Compound & System & Method & Remark & Activation barrier relative to the adsorbed state [eV] \\
\hline
amorphous SiO2 with 4.1 OH/nm² & reaction O-H* + Hf(OtBu)4 → O-Hf(OtBu)3* + tBuOH (Hf(OtBu)4 = tetrakis(tert-butoxo)hafnium) at a full inhibitor layer of bis(dimethylamino)dimethylsilane (bound by SiMe2(NMe2)2 + H* → SiC4H12N* + C2H7N; 2.1 per nm²), less one molecule per cell,, surface cell area 1.45 nm² & optB88-vdW//r2SCAN+rVV10 & not checked against measurements; crowded by its periodic images; one patch of a glass that a learned potential made; the reference layer relaxed to a lower form; the slab has a lower form & 0.60 \\